Compound	Space group	Theory	Computed largest gap near EF [eV]	Computed electronic gap between occupied and empty levels [eV]
HfZrTi2Se8	Pm	GGA-PBE	0.334	0.334